GFN1-xTB (tight binding) run on monoclinic ordered Al0.25Ga0.75N (#8), Cm order with 46% unlike pairs finished: V/N = 13 Å³ per atom
PBEsol run on Ni8GeSi7 (Cm), +0.8% biaxial strain in the (001) plane finished: V/N = 12 Å³ per atom
PBE run on monoclinic KLuAg8Sb4 (#12) finished: V/N = 23 Å³ per atom
PBEsol run on hexagonal HfSiC2 (#186), +0.5% biaxial strain in the (10-10) plane finished: V/N = 13 Å³ per atom